Simulation summary

ZnV2 (Fmmm) by DFT-r2SCAN => density ρ 6.92 g/cc, E_hull (compound itself excluded from the hull) -5 meV atom⁻¹, cohesive energy 3.65 eV atom⁻¹, density of states at the Fermi level 0.70 per eV per atom
WInO4 (P-3m1) by DFT-r2SCAN => density ρ 5.48 g/cc, E_hull (compound itself excluded from the hull) 72 meV atom⁻¹, cohesive energy 5.63 eV atom⁻¹
PtTe (P63mc) by r²SCAN+D4 => density ρ 11.20 g/cc, E_hull (compound itself excluded from the hull) 29 meV atom⁻¹, density of states at the Fermi level 0.46 per eV per atom
AlAuMg2O4 (P2/m) by r²SCAN+rVV10 => density ρ 6.81 g/cc, E_hull (compound itself excluded from the hull) 69 meV atom⁻¹, cohesive energy 5.35 eV atom⁻¹
Al2OsRe2 (I4/mmm) by DFT-r2SCAN => density ρ 14.63 g/cc, E_hull (compound itself excluded from the hull) 34 meV atom⁻¹, cohesive energy 6.43 eV atom⁻¹, density of states at the Fermi level 0.49 per eV per atom
SnGeSi4 (R-3m) by DFT-r2SCAN => density ρ 3.68 g/cc, E_hull (compound itself excluded from the hull) 97 meV atom⁻¹, cohesive energy 4.21 eV atom⁻¹
NiFe2TaTi2As3 (I-4m2) by DFT-r2SCAN => density ρ 8.41 g/cc, E_hull (compound itself excluded from the hull) 21 meV atom⁻¹, cohesive energy 5.05 eV atom⁻¹
GaSO3Cl2F (P-1) by r²SCAN+rVV10 => density ρ 2.66 g/cc, E_hull (compound itself excluded from the hull) 38 meV atom⁻¹, cohesive energy 3.78 eV atom⁻¹
MoWSi4 (P4/mmm) by DFT-r2SCAN => density ρ 8.11 g/cc, E_hull (compound itself excluded from the hull) 0 meV atom⁻¹, cohesive energy 5.77 eV atom⁻¹, density of states at the Fermi level 0.07 per eV per atom
Zn11Se10 (P-4m2) by r²SCAN+rVV10 => density ρ 5.15 g/cc, E_hull (compound itself excluded from the hull) 57 meV atom⁻¹, cohesive energy 2.90 eV atom⁻¹
SnBaTl2Te4 (Pnma) by r²SCAN+rVV10 => density ρ 6.43 g/cc, E_hull (compound itself excluded from the hull) 79 meV atom⁻¹, cohesive energy 3.24 eV atom⁻¹
AlZnSbTe (R3m) by r²SCAN+rVV10 => density ρ 4.94 g/cc, E_hull (compound itself excluded from the hull) 9 meV atom⁻¹, cohesive energy 3.04 eV atom⁻¹
NbZr2O2N3 (Cmc2_1) by DFT-r2SCAN => density ρ 5.26 g/cc, E_hull (compound itself excluded from the hull) 0 meV atom⁻¹, cohesive energy 7.01 eV atom⁻¹
GaY2La (P4/mmm) by DFT-r2SCAN => density ρ 5.54 g/cc, E_hull (compound itself excluded from the hull) 73 meV atom⁻¹, cohesive energy 4.09 eV atom⁻¹, density of states at the Fermi level 0.55 per eV per atom
Sc7O2N5 (R-3m) by DFT-r2SCAN => density ρ 4.38 g/cc, E_hull (compound itself excluded from the hull) 13 meV atom⁻¹, cohesive energy 6.67 eV atom⁻¹, density of states at the Fermi level 0.17 per eV per atom
weberite-type La3TaO7 (Cmcm) by DFT-r2SCAN => density ρ 7.14 g/cc, E_hull (compound itself excluded from the hull) -52 meV atom⁻¹, cohesive energy 7.25 eV atom⁻¹
RbPt6Cd6 (Immm) by DFT-r2SCAN => density ρ 12.79 g/cc, E_hull (compound itself excluded from the hull) 23 meV atom⁻¹, cohesive energy 3.52 eV atom⁻¹, density of states at the Fermi level 0.39 per eV per atom
In14LaAs (P4/mmm) by r²SCAN+rVV10 => density ρ 7.21 g/cc, cohesive energy 2.98 eV atom⁻¹, density of states at the Fermi level 0.43 per eV per atom
TaTiTe4 (P2/m) by r²SCAN+D4 => density ρ 7.35 g/cc, E_hull (compound itself excluded from the hull) 15 meV atom⁻¹, density of states at the Fermi level 0.53 per eV per atom
Ni3ZnO7 (R-3) by DFT-r2SCAN => density ρ 5.32 g/cc, E_hull (compound itself excluded from the hull) 27 meV atom⁻¹, cohesive energy 4.24 eV atom⁻¹
Bi2Ac (C2/m) by r²SCAN+rVV10 => density ρ 10.02 g/cc, E_hull (compound itself excluded from the hull) 7 meV atom⁻¹, cohesive energy 3.83 eV atom⁻¹, density of states at the Fermi level 0.38 per eV per atom
Cu3SiTe3 (P-31m) by DFT-r2SCAN => density ρ 6.07 g/cc, E_hull (compound itself excluded from the hull) 115 meV atom⁻¹, cohesive energy 3.32 eV atom⁻¹
Ag2NdGe2 (I4/mmm) by DFT-r2SCAN => density ρ 8.27 g/cc, E_hull (compound itself excluded from the hull) -19 meV atom⁻¹, density of states at the Fermi level 0.21 per eV per atom
PtPS (Pbcn) by rev-vdW-DF2 => density ρ 7.62 g/cc, E_hull (compound itself excluded from the hull) 36 meV atom⁻¹